Calculated properties

- CdSnAs2 (P-4m2): DFT (PBEsol) compression modulus 55 GPa